Q: What does r²SCAN give for PbAg2S2 (P-3m1)?
A: The elastic constant C13 is 50.55 GPa, the elastic constant C33 is 93.70 GPa, the elastic constant C44 is 25.29 GPa, the Hill-averaged Poisson ratio is 0.351, the isotropic aggregate VP is 3.591 km/s and the shear sound speed (polycrystalline) is 1.721 km/s.

Task: estimate the RPA@PBEsol result for WMnRuAl (F-43m) (remark: doubtful: it includes the strain energy of another functional's geometry).
Answer: ΔEf -0.3 eV per atom

Q: What does BLYP give for VW3CN3 (P3m1)?
A: The electronic DOS in a window of about ±0.2 eV centered on the Fermi energy is 0.417 states/eV per atom.

Q: What does r²SCAN give for Y2Ag2Te3Se (Cm)?
A: The ΔEf is -1.2 eV per atom.

Q: What does HSE06 give for NaSrHgBi (F-43m)?
A: The average volume per atom is 31 Å³/atom.

Q: What does r2SCAN-L give for Ta4Nb3 (P6/mmm)?
A: The electronic DOS in a window of about ±0.2 eV centered on the Fermi energy is 0.965 states/eV per atom.

Q: What does HSE06 give for CSi5 (I-4m2) (remark: doubtful: it includes the strain energy of another functional's geometry)?
A: The ΔEf is 0.3 eV per atom.

Task: estimate the MACE-MPA-0 (machine-learned potential) result for Y3TaO7 (C2221).
Answer: ΔEf -3.6 eV per atom